F-43m YNiBi(110) on F-43m AlSb(110) by r²SCAN+rVV10 → work of separation 1.79 J/m², shortest distance across 2.62 Å, interface dipole -0.310 eV
Ti(0001) [P6$_{3}$/mmc]/TiB$_{2}$(0001) [P6/mmm] interface, coincidence cell 3 by r²SCAN+rVV10 → work of separation 8.98 J/m², shortest distance across 2.35 Å, contact potential -1.72 eV
bilayer TaS2 by r²SCAN+rVV10 (remark: this method failed a lab check: work of separation) → work of separation 0.348 J/m²
ZrO$_{2}$(101) [P4$_{2}$/nmc]/CaSc$_{2}$O$_{4}$(100) [Pnma] interface by r²SCAN+rVV10 → work of separation 1.10 J/m², shortest distance across 2.03 Å, interface dipole 1.47 eV
DyH$_{2}$(111) [Fm$\bar{3}$m]/Mo$_{2}$GaC(0001) [P6$_{3}$/mmc] interface, coincidence cell 2 by r²SCAN+rVV10 → work of separation 3.02 J/m², shortest distance across 1.86 Å, contact potential -1.63 eV
SiSe$_{2}$(010) [Ibam]/CdP$_{2}$(100) [Pna2$_{1}$] interface by r²SCAN+rVV10 → work of separation 0.264 J/m², shortest distance across 2.92 Å, interface dipole -0.396 eV
InGaN$_{2}$(100) [Pmc2$_{1}$] [wurtzite (11-20)]/SrTiO$_{3}$(110) [Pm$\bar{3}$m] interface by r²SCAN+rVV10 → work of separation 1.46 J/m², shortest distance across 1.86 Å, interface dipole 1.26 eV
Ru$_{2}$Si(001) [Pnma]/CaNb$_{2}$O$_{4}$(010) [Pbcm] interface by r²SCAN+rVV10 (remark: this method failed a lab check: work of separation) → work of separation 1.27 J/m²